With DFT (LDA), we obtain for the (11-20) surface of K2ClBr [R-3m] (4.4 Å film) a surface energy γ of 0.3 J m⁻².
With DFT-r2SCAN, we obtain for the (010) monoclinic Al₂B₂N₃P surface [Cm] (6.7 Å thick film) (remark: doubtful: it includes the strain energy of another functional's geometry) a surface energy γ of 0.9 J m⁻².
With PET-OMat-S (machine-learned potential), we obtain for the (110) monoclinic Cu₂Co surface [C2/m] (4.7 Å thick film) a surface energy γ of 2.0 J m⁻².
Calculations on the (100) tetragonal zirconium silicon telluride surface [P4/nmm] (3.7 Å thick film) with DFT-PBE (remark: doubtful: it includes the strain energy of another functional's geometry) yield a surface energy γ of 1.0 J m⁻².